First-principles data

At the ωB97X-D3(BJ) level, gaseous Ti(N(CH3)2)2(CH3O)Cp shows a dipole moment μ of 0.76 D.
According to ωB97X-D3(BJ), gaseous Ni(SiHCl2)(acac) (acac: acetylacetonate) (remark: a ground state's spin is unsure) has a dipole moment μ of 2.79 D.